Computed values

When Mg on Hf's site next to Nb on Hf's site in monoclinic HfO2 [P21/c] (charge 0, spin 1/2, about C1 symmetry, nucleus: Mg with 6 O at 2.10 to 2.23 Å, part of the defect, 2.17 Å from the atom with the most spin) is calculated with PBEsol on HSE06 geometries (remark: this charge is never the stable one), the e²qQ/h for ²⁵Mg is -4.37 MHz and the atomic spin population (Voronoi partitioning) is -0.003 electrons.